Calculated properties

| Crystal | Space group | Case | experiment | Method | Remark | E_vac − E_CBM [eV] |
|---|---|---|---|---|---|---|
| Nd3UO6Cl3 | P63/m | (11-20) surface, ending in Cl over Cl, half a plane of Nd, 2 O and Nd, from the bulk band edges | - | r2SCAN meta-GGA | 4f levels left out | 4.41 |
| Ba2MgSeO6 | Fm-3m | (210) surface, ending in half a plane of Ba2O2 over O, from the bulk band edges | - | r2SCAN meta-GGA | - | 3.29 |
| C9H10CeNO12 | P-1, no. 2 | (100) surface plane, top layer H, then O (out of HO), H (out of HO) and 2 O, from the bulk band edges | - | r2SCAN+rVV10 | - | 3.70 |
| cadmium tin phosphide chalcopyrite | - | (103) surface plane, top layer a half-occupied layer of P, then Sn, P and Cd, from the bulk band edges | CdSnP2 (chalcopyrite, I-42d): electron affinity 4.41 eV | r2SCAN+rVV10 | - | 4.26 |